At the r²SCAN+rVV10 level, an unsupported 8-cation-layer HfO2 (001) slab cleaved from the tetragonal P42/nmc phase (pristine surface, indexed using lattice parameters 3.6, 3.6 and 5.2 Å) (remark: not checked against measurements) shows a surface energy (mean of both faces) of 1.78 J/m², an energy relative to the bulk monoclinic (P21/c) phase of 480.3 meV per cation, an energy of the crystal that it was cut from relative to the bulk monoclinic (P21/c) phase of 127.8 meV per cation and a magnitude of the difference between its faces' vacuum levels of 0.00 eV. According to r²SCAN+rVV10, the band of the bend of OH bonded to three In (the higher in wavenumber of 2 such; one mode per cell) at the reacting site after the step O-H* + MoO2Cl2 → O-MoO2Cl* + HCl on hydroxylated bixbyite In2O3(111), with 3.4 bridging OH per nm² (1.8 nm² cell) (remark: not checked against measurements; the product may have lower forms) has an infrared intensity (per cell, field normal to the surface) of 0.0 km/mol. At the G0W0@r²SCAN + r²SCAN relaxation energies level, interstitial Mo in CuAu-ordered Ga0.5Al0.5As in #115 (atomically ordered alloy) (remark: a lower state may be missing; less sure for a partly filled d or f shell; not converged with the cell's size; not checked against measurements) shows a transition level above valence band (+1/0) of 0.96 eV. According to r²SCAN+rVV10, monoclinic (P21/c) Hf0.5Zr0.5O2 with Tb on 12.5% of the cation sites and compensating vacancies on 3.12% of the O sites (stress-free, one quasi-random Hf14Zr14Tb4O62 cell) (remark: not checked against measurements) has a mean optical permittivity of 4.61.